First-principles data

Calculations on the 180° domain wall on (10-10) in R3c LiTaO3 (the X wall) with r²SCAN+rVV10 yield a wall width 2ξ of a tanh profile of 2.1 Å.
With PBEsol, we obtain for the 180° ferroelectric domain wall on (110) in tetragonal PbTiO3 (held at its room-temperature lattice) (remark: the same calculation in r2SCAN+rVV10 missed its lab check) a wall width 2ξ of a tanh profile of 2.8 Å.